Calculated properties

| compound | case | functional | remark | IR intensity per cell with the field normal to the surface [km/mol] |
|---|---|---|---|---|
| (101) surface of α-cristobalite SiO$_{2}$ with 4.9 Q³ silanols/nm² | band of the skeletal bend at Ru bonded to six C and O (mixed with the skeletal bend at C bonded to O and Ru; skeletal bend at CH bonded to two C and Ru; one mode per cell) at the reacting site after the step Ru(chd)(CO)3 → Ru(chd)(CO)2* + CO (chd = 1,3-cyclohexadiene), computational cell 1.6 nm² in area | rev-vdW-DF2 | not checked against measurements; the product may have lower forms | 7.9 |